{"compound": "(001) MnP-type NiSi surface", "space_group": "Pnma", "system": "d_slab = 11.3 Å", "method": "PBE", "avg. NN distance r_NN [Å]": 2.285, "slab thickness between the outermost nuclei [Å]": 9.954, "smallest interatomic separation [Å]": 2.261}